First-principles data

Within r²SCAN, VW2B4(110) surface [Immm, no. 71] is found to have a vacuum work function of 4.68 eV. Within GW (G0W0@r²SCAN), CaO3 [Aea2] is found to have a computed band gap of 6.03 eV. Lu3AlO6 [Cmc21, no. 36] was studied in r²SCAN+rVV10, an upper bound, where its barrier height ΔE for switching the polarization from +P to −P equals 269.1 meV per atom. Within r²SCAN+rVV10, Zr3WN6 [Cmc21] is found to have a mass per unit volume of 7.25 g/cm³, a signed distance to the hull of all other phases (positive above) of -6 meV per atom and a cohesion energy of 6.99 eV per atom. CdSiAsP [I212121, no. 24] was studied in r²SCAN, where its ΔEf equals -0.24 eV per atom. Within r²SCAN, BaSr2Ga4(017) surface [Immm, no. 71] is found to have a surface formation energy of 0.58 J/m^2. Within r²SCAN, RhTiSbO6 [P312, no. 149] is found to have a mass per unit volume of 6.43 g/cm³, a signed distance to the hull of all other phases (positive above) of 29 meV per atom and a cohesion energy of 5.23 eV per atom. Within r²SCAN, HfRe(221) surface [Pm-3m, no. 221] is found to have a surface formation energy of 2.91 J/m^2.